First-principles data

## cubic diamond (C), Ptᵢ diffusion, path: the lowest for long-range travel, charge 0
GGA-PBEsol results
migration barrier: 4.58 eV

## cubic TiRu (Pm-3m), ruthenium-site silver
RPBE on r²SCAN geometries results
remark: not checked against measurements
heat of solution of silver (references: bulk Ag and bulk Ru): 2.43 eV

## bare Pd(111), O atom (in OH; bonded to H, and to 2 Pd of the surface; donating an H bond to O) of reacted H2O2 (split into 2 × OH (on Pd)), coverage 0.95 per nm²
r²SCAN ΔSCF on r²SCAN+rVV10 geometries results
remark: other products may be lower
O 1s BE (vs. EF, one-point calibration to experiment): 529.53 eV

## interfacial Al dangling bond backed by three N, with H added, in Si₃N₄ on the polar faces of Al₀.₂₅Ga₀.₇₅N, depth 0.7 Å in Al₀.₂₅Ga₀.₇₅N from interface 1 between metal-polar (0001) Al₀.₂₅Ga₀.₇₅N and Si₃N₄
HISS results
remark: one site in one model; shallow levels aren't counted; a lower structure may be missing; a form with H as a separate proton is probably lower
stable charge from the valence band maximum to the conduction band minimum of Al₀.₂₅Ga₀.₇₅N: 0.00 e